Formula & Symmetry & Case & experiment & Method & Remark & Result \\
\hline
cubic LaOF & F-43m & - & LaOF (CaF2 type, Fm-3m): density 6 g/cm³ (X-ray density from lattice constants, X-ray diffraction) & DFT (r2SCAN) & - & density 6.09 g cm⁻³; energy above the convex hull of competing phases 48 meV atom⁻¹; cohesion energy 6.66 eV/atom \\
rhombohedral NaInS$_2$ & R-3m & - & - & r²SCAN+rVV10 with independent particles and r²SCAN+rVV10's gap, where absorption reaches 1 per μm & by direct transitions alone, 0.70 eV above the indirect gap & absorption onset (α = 1 μm⁻¹) 2.99 eV \\
rhombohedral LuTiNbO$_6$ & R3 & - & - & DFT (r2SCAN) & without LO-TO splitting & highest Γ-point phonon frequency 826 cm^-1 \\
hexagonal Lu$_3$Pd$_2$PtPb$_3$ & P-62m & - & - & DFT (r2SCAN) & - & magnetic moment 0.00 Bohr magnetons per atom \\
hexagonal Hf$_3$Zr$_3$CoTe$_2$ & P-62m & - & - & r²SCAN+rVV10 & - & average volume per atom 20.5 Å³ per atom \\
SrCd2Ge2 & I4/mmm & - & - & r²SCAN, for the best-conducting or the mean polarisation & - & energy of the lowest-lying plasmon mode for the most conducting or the mean polarization 10.92 eV \\
orthorhombic Lu$_2$Cu$_2$Pb & Cmmm & - & - & r²SCAN+rVV10 & - & magnetic moment 0.00 Bohr magnetons per atom \\
Hg2UO4 & P2/m & - & - & r²SCAN+D4 & - & electron effective mass for density of states calculations 4.92 m0; minimum energy separation to the next conduction band for states near the CBM 0.08 eV; minimum directional electron effective mass 4.55 m0; maximum directional electron effective mass 10.93 m0; vertical energy gap from the conduction band edge to the next band up 0.21 eV; hole density-of-states effective mass 3.17 m0 \\
Ba2Rh3Pd & R-3m & - & - & DFT (PBEsol) & - & heat of formation -0.22 eV/atom \\
tetragonal K$_4$Sn$_5$ & I4mm & - & - & DFT (r2SCAN) & - & magnetic moment 0.00 Bohr magnetons per atom \\
brannerite-type ZnV2O6 & C2/m & - & - & r²SCAN+rVV10 & - & magnetic moment 0.00 Bohr magnetons per atom \\
GeBr2 & P-3m1 & - & - & DFT (r2SCAN) & - & density 4.18 g cm⁻³; energy above the convex hull of competing phases 38 meV atom⁻¹; cohesion energy 2.73 eV/atom \\
RbAuC4 & P6/mmm & wavelength: 1064, thickness: 10 & - & DFT (PBE) & - & yellowness (b*) 3; C*$_{ab}$ 4; integrated solar absorptance A$_{sol}$ of an optically flat surface 66 %; light transmittance τ$_v$ of a layer of thickness 10 nm under daylight illumination 56 %; width of the photon-energy interval showing hyperbolic behaviour 1.09 eV; reflectance difference between polarizations at 1064 nm 74 points \\
cubic ZrTc$_2$ & Fd-3m & - & - & DFT (r2SCAN) & - & heat of formation -0.33 eV/atom \\
L12 ScPd3 & Pm-3m & - & - & DFT (r2SCAN) & - & magnetic moment 0.00 Bohr magnetons per atom \\
trigonal Al$_2$WO$_6$ & P-31m & - & - & DFT (r2SCAN) & - & magnetic moment 0.00 Bohr magnetons per atom \\
defect stannite HgIn$_2$Te$_4$ & - & - & HgIn2Te4 (defect chalcopyrite, I-4): density 6.3 g/cm³ (structure assignment marked uncertain) & r²SCAN+rVV10 & - & density 6.38 g cm⁻³; energy above the convex hull of competing phases -23 meV atom⁻¹; cohesion energy 2.67 eV/atom \\
orthorhombic ZrBeB & Pmma & - & - & isotropic Eliashberg theory in r²SCAN & - & superconducting critical temperature T$_c$ (isotropic Migdal–Eliashberg, r2SCAN) 0.0 K \\
cubic K$_2$RhGaH$_6$ & Fm-3m & - & - & r²SCAN, averaged at 300 K & - & ⟨m$_h$*⟩ 0.11 m0 \\
HfZrN & P3m1 & - & - & PBEsol with the coupling to phonons & - & Sommerfeld constant γ 12.55 mJ/(mol K²) \\
orthorhombic Zr$_3$CdAl & Cmcm & - & - & DFT (r2SCAN) & - & density 6.25 g cm⁻³; cohesion energy 4.20 eV/atom; density of states at the Fermi level 0.895 per eV per atom \\
tetragonal MoGeSi & I4mm & - & - & phonons alone in r²SCAN, at 300 K & - & electron λ$_{mfp}$ (300 K, r2SCAN) 35.5 nm \\
PtCdSb & F-43m & - & - & DFT (r2SCAN) & - & integrated solar absorptance A$_{sol}$ of an optically flat surface 42 %; plasmonic quality factor −ε$_1$/ε$_2$ at 633 nm 0.00; reflectance (633 nm) 39 %; light transmittance τ$_v$ of a layer of thickness 10 nm under daylight illumination 35 %; reflectance difference between polarizations at 633 nm 0 points \\
perovskite LaLuO$_3$ & - & - & - & DFT (r2SCAN) & - & shear modulus 75 GPa; Young's modulus E 193 GPa \\
monoclinic NaNbO$_2$F$_2$ & Pc & NM calculation & - & r²SCAN+rVV10 & - & density 3.96 g cm⁻³; cohesion energy 5.64 eV/atom \\
cubic WTcRuGa & F-43m & - & - & DFT (PBEsol) & - & lowest principal resistivity ρ$_{min}$ at room temperature (phonon scattering only) 20.77 uOhm cm; resistivity anisotropy ρ$_{max}$/ρ$_{min}$ 1.00; electron-phonon resistivity at 77 K in the Ziman approximation 2.96 uOhm cm; temperature coefficient of the phonon-limited resistivity at room temperature 0.37 % per K; electron mean free time in the Drude model at room temperature 21.1 fs; PBEsol plasma energy 3.34 eV \\
SrHg3Ge & P4/mmm & - & - & DFT (r2SCAN) & - & magnetic moment 0.00 Bohr magnetons per atom \\
cubic Sr$_3$SnN & Pm-3m & - & - & r²SCAN, from the optical spectrum & - & ħω_p (Drude) 2.51 eV \\
Re2N & P63/mmc & - & - & phonons alone in r²SCAN, at 300 K & - & electron MFP at room temperature 5.9 nm \\
Zr2Rh & I4/mcm & - & - & r²SCAN+rVV10 & - & heat of formation -0.58 eV/atom \\
SbAsF6 & Fdd2 & - & - & DFT (PBEsol) & - & magnetic moment 0.00 Bohr magnetons per atom \\
trigonal Ta$_2$NSe$_2$ & P-3m1 & - & - & optB86b-vdW & - & heat of formation -0.94 eV/atom \\